DFT results

When the dissociation of adsorbed Ir(CH2CHCH2)(CO)3 into adsorbed Ir(CH2CHCH)(CO)3 and H on O-precovered Ir(211) (7.7 O atoms per nm²) (1.82 nm² cell) is calculated with r2SCAN+rVV10//rev-vdW-DF2 (remark: the same calculation in rev-vdW-DF2 missed its lab check on clean surfaces' barriers; a lower path, on which other bonds change too, may exist; the path may rise further; only an estimate, as no saddle converged), the energy of the transition state relative to the gas-phase reactant is -2.24 eV. We ran r2SCAN+rVV10//rev-vdW-DF2 on the Rh(111) surface step CH3CH(CH3)OH(a) → CH3CH(CH3)O(a) + H(a) (1.9 MeCp/nm² preadsorbed) (1.57 nm² cell) (remark: the same calculation in rev-vdW-DF2 missed its lab check on clean surfaces' barriers; any barrier to entering the layer is left out; the slab's lower magnetic state isn't used) and found that its energy of the transition state relative to the gas-phase reactant is -0.22 eV. When (CH3)3CNH2* → CH3C(CH2)(CH3)NH2* + H* on Ru(0001) precovered with 5.9 CH3/nm² (1.02 nm² cell) is calculated with r2SCAN+rVV10//rev-vdW-DF2 (remark: the same calculation in rev-vdW-DF2 missed its lab check on clean surfaces' barriers; any barrier to entering the layer is left out), the energy of the transition state relative to the gas-phase reactant is -0.12 eV. When the reaction MoO2Cl2* → MoOCl2* + O* on Mo(110) precovered with 7.1 CO per nm² (1.12 nm² cell) is calculated with r2SCAN+rVV10//rev-vdW-DF2 (remark: the same calculation in rev-vdW-DF2 missed its lab check on clean surfaces' barriers), the energy of the transition state relative to the gas-phase reactant is -3.86 eV and the energy of the transition state less that on the clean surface, both relative to the gas is 1.35 eV.